According to transition-state theory on rev-vdW-DF2//r²SCAN+rVV10 (no better than guessing on published processes), the initial uptake of SiH4 with no inhibitor on bare (100)-oriented Ge substrate with p(2×2)-ordered buckled dimers vs. an a-SiO2 substrate with 4.1 surface OH groups/nm² (at 10 Pa precursor) (remark: this method missed its lab check on sticking probabilities; first steps on ideal surfaces, not a film's selectivity; one patch of a glass that a learned potential made; the limits are for a further step that takes 1 s or no time; the slab has a lower form; this approach missed its lab check on selectivity) has a lower limit of the log10 uptake rate ratio (bare Ge/SiO2) at 400 °C of 5.2, a lower limit of the log10 uptake rate ratio (bare Ge/SiO2) at 500 °C of 3.1, a lower limit of the log10 uptake rate ratio (bare Ge/SiO2) at 600 °C of 1.4, an upper bound on log₁₀[r_uptake(bare Ge)/r_uptake(SiO2)] at T = 400 °C of 6.4, an upper bound on log₁₀[r_uptake(bare Ge)/r_uptake(SiO2)] at T = 500 °C of 5.7 and an upper bound on log₁₀[r_uptake(bare Ge)/r_uptake(SiO2)] at T = 600 °C of 5.2.